Simulation summary

At the MACE-MPA-0 (machine-learned potential) level, SnS2 (space group Fd-3m) (+3.6% shear strain between [001] and [110]) shows an E$_{strain}$ of 3.275 meV/atom and a shear component of the stress tensor of 1.224 GPa. At the r²SCAN level, tetragonal Fe4 Si3 Ti1 (space group P4/mmm) ((001)-plane biaxial strain: -2%) shows an E$_{strain}$ of 16.21 meV/atom and a mean in-plane stress σ$_{∥}$ (positive = tensile) of -12.07 GPa. At the PET-MAD-S 1.6 (machine-learned potential) level, monoclinic Ag1 Na2 S6 Tl3 (space group C2/m) ((001)-plane biaxial strain: +0.75%) shows an E$_{strain}$ of 0.819 meV/atom and a mean in-plane stress σ$_{∥}$ (positive = tensile) of 0.786 GPa. According to rigid-ion Morse (force field), ZnSiO3 (space group R32) (-1.5% biaxial strain in the (0001) plane) has an E$_{strain}$ of 6.308 meV/atom and a mean in-plane stress σ$_{∥}$ (positive = tensile) of -7.729 GPa. At the PET-OMAD-S (machine-learned potential) level, orthorhombic LaTaO$_{4}$ (lanthanum orthotantalate) (space group Pbca) (+2.4% (001) biaxial strain, out-of-plane dimension fixed) (remark: doubtful) shows an E$_{strain}$ of 17.45 meV/atom and a mean in-plane stress σ$_{∥}$ (positive = tensile) of 7.475 GPa. According to PET-OMat-S (machine-learned potential), monoclinic Co1 Rh1 Sc1 Si2 (space group C2) (uniaxially strained by -0.5% along [100]) has an E$_{strain}$ of 0.271 meV/atom and a uniaxial stress σ (positive in tension) of -1.209 GPa. According to r²SCAN, cubic Cu1 O3 V1 (space group Im$\bar{3}$) (-3% (001) biaxial strain, out-of-plane dimension fixed) (remark: doubtful) has an E$_{strain}$ of 35.17 meV/atom. According to PET-MAD-S 1.6 (machine-learned potential), Ru4NiAl5 (space group C2/m) (+3% uniaxial strain along [010]) has an E$_{strain}$ of 10.41 meV/atom and a uniaxial stress σ (positive in tension) of 8.599 GPa. According to r²SCAN, TiSn3S8 (space group R-3m) (-1% biaxial strain in the (11-20) plane) has an E$_{strain}$ of 1.604 meV/atom and a mean in-plane stress σ$_{∥}$ (positive = tensile) of -1.032 GPa. At the GFN1-xTB (tight binding) level, rhombohedral Al1 Ga1 In2 P4 (space group R3m) ((0001)-plane biaxial strain: -0.8%) shows an E$_{strain}$ of 1.278 meV/atom and a mean in-plane stress σ$_{∥}$ (positive = tensile) of -1.066 GPa. According to GGA-PBEsol, dreyerite (bismuth vanadium tetraoxide) (uniaxially strained by +0.75% along [001]) has an E$_{strain}$ of 0.515 meV/atom and a uniaxial stress σ (positive in tension) of 1.603 GPa. At the PET-OMat-S (machine-learned potential) level, cubic Ba2 Ir1 O6 (space group Fm$\bar{3}$m) (+4.5% (110) biaxial strain, out-of-plane dimension fixed) shows an E$_{strain}$ of 20.11 meV/atom and a mean in-plane stress σ$_{∥}$ (positive = tensile) of 3.999 GPa.